Calculated properties

Task: estimate the r2SCAN+rVV10 result for C14H18MgO (C2/c).
Answer: enthalpy of formation -0.1 eV atom⁻¹

Task: estimate the r2SCAN+rVV10 result for Br3CsCu (C2221).
Answer: enthalpy of formation -1.1 eV atom⁻¹

Task: estimate the DFT (r2SCAN) result for GaNp3O12Tl2 (C2/m).
Answer: enthalpy of formation -2.4 eV atom⁻¹

Task: estimate the r2SCAN+rVV10 result for AcFrSe2 (R-3m).
Answer: enthalpy of formation -2.1 eV atom⁻¹

Task: estimate the DFT (r2SCAN) result for Ag2ZnIn (P4mm).
Answer: enthalpy of formation 0.0 eV atom⁻¹

Task: estimate the r2SCAN+U+rVV10 result for Cl8InSn2Ti (P-1).
Answer: enthalpy of formation -1.3 eV atom⁻¹

Q: What does DFT (r2SCAN) give for Ca2Ga2MgPd5 (P4/mbm)?
A: The enthalpy of formation is -0.7 eV atom⁻¹.

Q: What does DFT (r2SCAN) give for Mg2NbNi9 (P4/mmm)?
A: The enthalpy of formation is -0.1 eV atom⁻¹.

Task: estimate the DFT (r2SCAN) result for Ag3Au6Mn (P-1).
Answer: enthalpy of formation -0.1 eV atom⁻¹

Q: What does r2SCAN+rVV10 give for RbNaIrCl6 (P312)?
A: The enthalpy of formation is -1.4 eV atom⁻¹.

Q: What does DFT (r2SCAN) give for CoMnPt3 (Cmcm)?
A: The enthalpy of formation is -0.4 eV atom⁻¹.

Q: What does DFT (r2SCAN) give for LiBaHf2F11 (I4/m)?
A: The enthalpy of formation is -4.0 eV atom⁻¹.

Task: estimate the DFT (r2SCAN) result for ScTi2Co2 (P4/mbm).
Answer: enthalpy of formation -0.1 eV atom⁻¹

Task: estimate the DFT (r2SCAN) result for Hf2N4ScY (Imma).
Answer: enthalpy of formation -2.0 eV atom⁻¹

Task: estimate the r2SCAN+U result for CaCuMg6O8 (P4/mmm).
Answer: enthalpy of formation -2.7 eV atom⁻¹

Task: estimate the r2SCAN+rVV10 result for Ca3Th2PuP6 (C2/m).
Answer: enthalpy of formation -1.5 eV atom⁻¹

Task: estimate the DFT (r2SCAN) result for Pu2O2(CN2) (P-3m1).
Answer: enthalpy of formation -2.1 eV atom⁻¹

Task: estimate the DFT (r2SCAN) result for CdPd3 (I4/mmm).
Answer: enthalpy of formation -0.3 eV atom⁻¹

Q: What does DFT (r2SCAN) give for BiNi2Te (Pbcm)?
A: The enthalpy of formation is -0.1 eV atom⁻¹.

Q: What does DFT (r2SCAN) give for RhSiSr2 (Amm2)?
A: The enthalpy of formation is -0.6 eV atom⁻¹.

Q: What does DFT (r2SCAN) give for BaNaO6WY (F-43m)?
A: The enthalpy of formation is -2.9 eV atom⁻¹.

Task: estimate the DFT (r2SCAN) result for Ag5Al3 (P1).
Answer: enthalpy of formation 0.0 eV atom⁻¹

Task: estimate the r2SCAN+rVV10 result for Cl2OPu (Immm).
Answer: enthalpy of formation -2.6 eV atom⁻¹

Task: estimate the r2SCAN+rVV10 result for C3H5N2NaO4S (P21/c).
Answer: enthalpy of formation -0.7 eV atom⁻¹